compound; space group; functional; result
LaY5Mg4; P4/mmm; r²SCAN; "Y–Mg nearest-neighbor distance 3.30 Å; La–Y nearest-neighbor distance 3.68 Å"
Re3S4Br; P21/c; r²SCAN; "Re–S nearest-neighbor distance 2.38 Å; Re–Br nearest-neighbor distance 2.62 Å"
RbLiZn3O4; Cm; r²SCAN; "Zn–O nearest-neighbor distance 1.91 Å; Li–O nearest-neighbor distance 1.93 Å; Rb–O nearest-neighbor distance 2.90 Å"
C17H18N2O; P-1; r²SCAN+rVV10; "H–N nearest-neighbor distance 1.02 Å; C–H nearest-neighbor distance 1.08 Å; C–O nearest-neighbor distance 1.25 Å; C–N nearest-neighbor distance 1.35 Å; distance between nearest nitrogen atoms 1.38 Å"